Task: estimate the MACE-MPA-0 (machine-learned potential) result for Mn2C (space group I4/mcm).
Answer: energy of formation 0.00 eV per atom

Task: estimate the DFT (PBEsol) result for SnSi5N8 (space group Pm).
Answer: energy of formation -0.93 eV per atom

Q: What does DFT (PBEsol) give for CoNiB₂ (space group Amm2)?
A: The energy of formation is -0.38 eV per atom.

Q: What does vdW-DF2 give for ScTiPd₆ (space group P4/mmm) (remark: doubtful: it includes the strain energy of another functional's geometry)?
A: The energy of formation is -0.63 eV per atom.

Q: What does DFT (r2SCAN) give for BaAuZn₂Si (space group I4mm)?
A: The energy of formation is -0.45 eV per atom.

Q: What does r2SCAN+rVV10 give for Sn₄TiSe₈Te₂ (space group P3m1)?
A: The energy of formation is -0.51 eV per atom.

Q: What does PET-OMat-S (machine-learned potential) give for NiCu (space group Pm-3m)?
A: The energy of formation is 0.08 eV per atom.

Task: estimate the r2SCAN+rVV10 result for PdNi₂In (space group I4̄m2) (remark: doubtful: it includes the strain energy of another functional's geometry).
Answer: energy of formation -0.16 eV per atom